DFT results

## La3Bi2Sb (Immm)
r²SCAN+rVV10 results
orbital-resolved DOS at EF for La 5d (eV⁻¹ per La atom): 0.071
orbital-resolved DOS at EF for La 4f (eV⁻¹ per La atom): 0.019
orbital-resolved DOS at EF for Bi 6s (eV⁻¹ per Bi atom): 0.00
orbital-resolved DOS at EF for Bi 6p (eV⁻¹ per Bi atom): 0.067
orbital-resolved DOS at EF for Sb 5s (eV⁻¹ per Sb atom): 0.00
orbital-resolved DOS at EF for Sb 5p (eV⁻¹ per Sb atom): 0.054

## ordered CaTe0.2Se0.8 (I4/m)
r²SCAN+rVV10 results
ΔE(VB1–VB2): 0.00 eV

## NiPt3Al4 (R3)
r2SCAN results
electric field gradient Vzz at Ni: 0.20 ×10²¹ V/m²
electric field gradient asymmetry η at the nickel nucleus: 0.00
absolute value of eQV_zz/h at the nickel nucleus: 0.781 MHz
highest nuclear quadrupole resonance frequency of nickel: 0.390 MHz

## Ca2ScMoO6 (C2/m)
r²SCAN+U results
nearest-neighbour Mo–O distance: 1.91 Å
nearest-neighbour Sc–O distance: 2.07 Å
nearest-neighbour Ca–O distance: 2.36 Å